Computed values

## Au₂HgSiS₄, 2D sheet
r²SCAN results
computed energy gap: 1.21 eV

## LiAlNbP3 (Ama2)
GGA-PBEsol results
computed energy gap: 0.00 eV

## GeSi₉ (R3m), under biaxial strain of -2.25% in the (0001) plane, other dimensions fixed
GFN1-xTB (tight binding) results
computed energy gap: 0.34 eV

## yttrium orthoaluminate (R-3c)
GW (G₀W₀@PBEsol) results
computed energy gap: 7.24 eV

## cubic perovskite cesium tin iodide, +1.2% [111] uniaxial strain
GLLB-SC results
computed energy gap: 0.80 eV

## HfWS₄ (P-6m2)
SCAN results
computed energy gap: 0.00 eV

## SnGaAlCd₃O₈ (Cm)
SCAN results
computed energy gap: 0.99 eV

## NiPSe3 (C2/m), on the lattice of NiPS3
rev-vdW-DF2 results
computed energy gap: 0.00 eV